DFT results

| compound | symmetry | functional | remark | result |
|---|---|---|---|---|
| Ti<sub>4</sub>GaSbN<sub>2</sub> | P-6m2, No. 187 | r2SCAN | - | D(E<sub>F</sub>) 0.79 per eV per atom |
| WMnRh2 | I4/mmm | r2SCAN | - | density of states at the Fermi energy including spin-orbit interaction 0.49 per eV per atom; atomisation energy per atom including spin-orbit effects 5.57 eV per atom |
| Ba<sub>9</sub>Nb<sub>2</sub>(N<sub>3</sub>)N<sub>9</sub> | P-1, No. 2 | r2SCAN + SOC | - | hole-band spin splitting 0.00 meV; k-linear spin-splitting coefficient of the valence band 0.00 eV Å; CB spin splitting 0.00 meV; spin-splitting strength α in the conduction band 0.00 eV Å |
| Ni<sub>3</sub>Co<sub>3</sub>Te<sub>8</sub> (nickel cobalt telluride) | R-3m, No. 166 | r2SCAN | - | minimum Ni–Te interatomic distance 2.45 Å; minimum Co–Te interatomic distance 2.54 Å |
| intermetallic Sc<sub>3</sub>Pt<sub>5</sub> | Cmmm, No. 65 | r2SCAN | - | ΔE<sub>f</sub> -1.21 eV per atom |
| NdCd | Pm-3m | r2SCAN | - | Nd-5d N(E<sub>F</sub>) per eV per Nd atom 1.37; Cd-4d N(E<sub>F</sub>) per eV per Cd atom 0.013 |
| Pt<sub>2</sub>BiTe (platinum bismuth telluride) | P-3m1, No. 164 | r2SCAN+rVV10 | - | lightness in the CIE L*a*b* color space 84; a* value 1; b* (CIELAB color) 7; CIELAB chroma C* 8 |
| intermetallic Sm<sub>4</sub>Pd<sub>10</sub>In<sub>21</sub> | C2/m, No. 12 | r2SCAN | - | interband ε<sub>2</sub> at 3 eV 14; interband ε<sub>2</sub> at 5 eV 6.4 |
| intermetallic Ni<sub>2</sub>Sn<sub>3</sub> | P6<sub>3</sub>/mmc, No. 194 | r2SCAN | - | unscreened plasma frequency 5.87 eV; root-mean-square Fermi velocity 8.90 ×10⁵ m/s; electrical resistivity times electron MFP 13.0 ×10⁻¹⁶ Ω m²; plasma frequency along the direction where it is lowest 4.37 eV; largest principal value of ω<sub>p</sub> 6.49 eV; ρ<sub>0λ</sub> along the best axis 10.6 ×10⁻¹⁶ Ω m² |
| CaAg<sub>2</sub>(SeO<sub>3</sub>)<sub>2</sub> | C2/m, No. 12 | r2SCAN | elastically unstable | elastic constant C<sub>11</sub> 108 GPa; elastic constant C<sub>12</sub> 22.8 GPa; elastic constant C<sub>13</sub> 64.9 GPa; elastic constant C<sub>22</sub> 119 GPa; elastic constant C<sub>23</sub> 52.4 GPa; elastic constant C<sub>33</sub> 89.3 GPa |
| intermetallic VMn<sub>3</sub>Pd<sub>12</sub> | P4/mmm, No. 123 | r2SCAN | - | NN Pd–Pd separation 2.72 Å; minimum V–Pd interatomic distance 2.72 Å; minimum Mn–Pd interatomic distance 2.74 Å |
| Ta<sub>3</sub>AsP<sub>6</sub>O<sub>24</sub> | R3, No. 146 | r2SCAN | - | electron effective mass in the ab plane 5.7 m_e; electron effective mass along [001] 7.9 m_e |